DFT results

[HSE06 hybrid DFT] CuAgZr (#187), Sc_Zr center, substitution level 1/12: density of states within about 0.4 eV of the Fermi level = 0.569 states/eV per atom
[r2SCAN meta-GGA] LaPt2PdSi2 (C2/m), Al substituting for Pt, 1 in 8: density of states within about 0.4 eV of the Fermi level = 0.444 states/eV per atom
[r2SCAN meta-GGA] VTi3C3 (#63), neutral Vac_Ti center (site 2 of 2), 28-atom cell, μi = μi(pure element): defect formation energy = 7.10 eV
[HSE12s] HfSnS3Se (Imm2), (110) surface, 15.6 Å film: calculated smallest direct gap = 1.445 eV
[PET-OMat-S (machine-learned potential)] SrVZnF6 (P312) (remark: without LO-TO splitting): top optical phonon = 418 cm-1
[MVS] ZnPdNbTi (1 1 0) surface (#99), 7.9 Å thick: calculated band gap = 0.00 eV
[PET-OMat-S (machine-learned potential)] RuV15 (#221), neutral Vac_V center (site 2 of 4), 32-atom supercell, Ru-rich conditions: defect formation energy = 2.22 eV
[AM05] AlPtSc (#62): density of states within about 0.4 eV of the Fermi level = 0.526 states/eV per atom